First-principles data

1. LiNbF6 in R-3, (01-12) surface, ending in F over 2 F: r2SCAN offset of occupied surface levels above the VB edge 0.18 eV, half the trace of the surface stress tensor (tensile positive) 0.1 N/m
2. NaLi3BaB6O12 (0001) surface in R-3, no. 148, Ba-terminated, with 3 O beneath: r2SCAN offset of occupied surface levels above the VB edge 0.11 eV, half the trace of the surface stress tensor (tensile positive) 0.2 N/m
3. orthorhombic calcium zirconium oxide (001) surface, terminated by 2 O, with O beneath: r2SCAN offset of occupied surface levels above the VB edge 0.21 eV, half the trace of the surface stress tensor (tensile positive) 2.6 N/m
4. TmVO4 in I41/amd, (101) surface, ending in Tm over 2 O: r2SCAN (remark: 4f levels left out) offset of occupied surface levels above the VB edge 0.23 eV, half the trace of the surface stress tensor (tensile positive) -0.2 N/m